In on Si's site near the interface of amorphous SiO₂ on amorphous InGaZnO₄ (model 2), within a-SiO₂, 3.0 Å beyond interface 1, first shell of 4 O / DFT-HSE06 (remark: one site in one model; involves a charge at which the stack's own anions bond to each other; this method missed its lab check) / transition level above valence band of amorphous InGaZnO4 (+1/-1) 0.93 eV / transition level below conduction band of amorphous InGaZnO4 (+1/-1) 1.70 eV / transition level above valence band of amorphous SiO2 (+1/-1) 2.24 eV / transition level below conduction band of amorphous SiO2 (+1/-1) 5.24 eV